- monoclinic HfO2, Ru atom occupying a Hf lattice site, charge -1, spin 1/2, about C1 symmetry, nucleus: Hf with 7 O at 2.04 to 2.24 Å, 3.15 Å from the atom with the most spin: r2SCAN on HSE06 geometries (remark: hardly checked against measurements for such a metal; the isotropic part lacks core polarization) ¹⁷⁷Hf isotropic hyperfine parameter a_iso 18.6 MHz, ¹⁷⁷Hf anisotropic hyperfine parameter b (A∥ = a + 2b) 0.54 MHz
- HfSiO4 in I41/amd, B on Si's site, charge +1, spin 1, about C2v symmetry, nucleus: Hf with 8 O at 2.07 to 2.46 Å, 2.46 Å from the atom with the most spin: DD-PBE0 on HSE06 geometries (remark: a lower, rearranged state exists; the isotropic part lacks core polarization) ¹⁷⁷Hf isotropic hyperfine parameter a_iso -8.65 MHz, ¹⁷⁷Hf anisotropic hyperfine parameter b (A∥ = a + 2b) -0.27 MHz
- HfZrO4 in Pc, interstitial H next to interstitial O, polar orthorhombic phase, Hf and Zr in alternate (001) planes, charge 0, spin 1/2, about C1 symmetry, nucleus: Hf with 7 O at 2.02 to 2.25 Å, 2.08 Å from the atom with the most spin: r2SCAN on HSE06 geometries (remark: this charge is never the stable one; the isotropic part lacks core polarization) ¹⁷⁷Hf isotropic hyperfine parameter a_iso -21.9 MHz, ¹⁷⁷Hf anisotropic hyperfine parameter b (A∥ = a + 2b) -0.56 MHz